Simulation summary

rev-vdW-DF2 predicts that Co(acac)2 adsorbed on Al/Co-terminated CoAl(110) (acac: acetylacetonate) has a shortest bond from adsorbate Co to surface Al of 2.45 Å, a shortest bond from adsorbate C to surface Co of 2.08 Å, a shortest bond from adsorbate O to surface Co of 2.00 Å, a shortest bond from adsorbate O to surface Al of 1.88 Å, a longest C-C bond length within the adsorbate of 1.52 Å and a longest Co-O bond length within the adsorbate of 1.91 Å.